Simulation summary

Task: estimate the r2SCAN meta-GGA result for Bi3Os2ReO11 in Pnnn.
Answer: largest atomic magnetic moment 0.56 μB, μ0M 0.00 T, spin polarization ratio at the Fermi energy (absolute value) 0.00 % and energy advantage of parallel spin alignment over the best alternative arrangement -21 meV per magnetic atom

Q: What does r2SCAN meta-GGA give for Li7Nb8O24 in P1, triclinic (remark: the magnetic order is undecided)?
A: The largest atomic magnetic moment is 0.72 μB, the μ0M is 0.03 T and the energy advantage of parallel spin alignment over the best alternative arrangement is 0.0 meV per magnetic atom.